Simulation summary

| Crystal | Space group | Method | Remark | Electronic density of states near the Fermi level (within about 0.2 eV) [states/eV per atom] |
|---|---|---|---|---|
| ZrCrGe | I4/mmm, tetragonal | GGA-PBEsol | not the ground state; doubtful | 0.679 |